Simulation summary

| formula | theory | remark | result |
|---|---|---|---|
| MoRh₃/diamond(111) Schottky junction | DFT-r2SCAN | - | interfacial energy γ 3.93 J m⁻² |
| ZrSi₂/Si(001) Schottky junction, with Be segregation | r2SCAN with HSE06 band edges | this method failed its lab check | n-type SBH 0.25 eV; p-type SBH 0.87 eV |
| K0.5Na0.5TaO3/YAl0.5Sc0.5O3 on SrTiO3(001) | a dielectric-dependent hybrid + SOC | - | VBM of the first layer relative to the second layer -0.085 eV; calculated Eg(first layer) 4.009 eV; calculated Eg(second layer) 6.756 eV |
| spinel MgSc₂S₄(110) on a cubic PbSe(110) substrate | r2SCAN+rVV10 | - | ideal work of separation (W_sep) 0.69 J m⁻²; minimum interfacial distance 2.63 angstrom; interface dipole potential 0.34 eV |
| monoclinic ScNbO₄(110) covered by rhombohedral LaAlO₃(112̄0) | r2SCAN+rVV10 with HSE06 band edges | - | VBM of the film relative to the substrate 0.68 eV; CBM of the film relative to the substrate 0.78 eV |
| bcc W(110) on a γ′-Cu₃Al(100) substrate | r2SCAN+rVV10 | - | ideal work of separation (W_sep) 4.14 J m⁻²; minimum interfacial distance 2.49 angstrom; junction contact potential 0.14 eV |
| NiSi₂/Si(111) Schottky junction, with Pt segregation | r2SCAN with HSE06 band edges | this method failed its lab check | n-type SBH 0.60 eV; p-type SBH 0.52 eV |
| fcc Co(111)/hexagonal WSe₂(0001) | r2SCAN+rVV10 with HSE06 band edges | this method failed a lab check: a barrier's change between two metals on one substrate | n-type SBH 0.61 eV; p-type SBH 0.80 eV |
| P-3m1 La2O3(0001) on monolayer MoTe2 | r2SCAN+rVV10 | this method missed its lab check | cross-plane DC dielectric constant of the film 25.1 |
| interface of MgS₁₋ₓTeₓ (x = 0.9375) with CdₓMg₁₋ₓTe (x = 0.75) on CdTe(001) | HSE06 + SOC | - | CBM of the second layer relative to the first layer -0.689 eV; VBM of the first layer relative to the second layer -0.482 eV; calculated Eg(first layer) 2.813 eV; calculated Eg(second layer) 1.643 eV |
| ε-GaSe(0001) on a tetragonal SnO₂(100) substrate | r2SCAN+rVV10 | - | ideal work of separation (W_sep) 0.32 J m⁻²; minimum interfacial distance 3.09 angstrom; interface dipole potential -0.82 eV |
| TaSi₂(112̄1)/Cd(0001) interface | r2SCAN+rVV10 | - | separation work 1.71 J m⁻²; equilibrium contact angle 0 deg; separation between the metal and substrate slabs 2.28 angstrom |